* wurtzite CdS in P63mc, interstitial Mo: HSE distance from the Mo atom to its nearest neighbour, S (charge +3) 2.58 Å, distance from the Mo atom to its nearest neighbour, S (charge +2) 2.61 Å, distance from the Mo atom to its nearest neighbour, S (charge +1) 2.49 Å, distance from the Mo atom to its nearest neighbour, S (charge 0) 2.45 Å